DFT results

At the learned potential, on a structure that it relaxed and DFT didn't level, the (01-12) surface of Fe2Mo3O12 (iron(III) molybdate) (space group R-3, no. 148) (slab: large) shows a MLIP adsorption energy of OH at the MLIP-relaxed geometry, without DFT relaxation of 2.04 eV.
According to learned potential, on a structure that it relaxed and DFT didn't, the (0001) surface of NiSnO3 (nickel(II) stannate) (space group R-3, no. 148) (slab: large) has a MLIP adsorption energy of OH at the MLIP-relaxed geometry, without DFT relaxation of 1.45 eV.